First-principles data

(10-10) surface of β-Si3N4 bearing 4.5 NH2 and 4.5 NH per nm², after 1.5 NH2 per nm² were replaced by Br, 1.32 nm² supercell
functional: r²SCAN+rVV10
remark: from a provisional projection
mean ICOHP of the intact Si–N back bonds before modification, for surface Si bonded to 1 Br of the added atoms: -8.15 eV
mean ICOHP of the intact Si–N back bonds after modification, for surface Si bonded to 1 added Br: -8.24 eV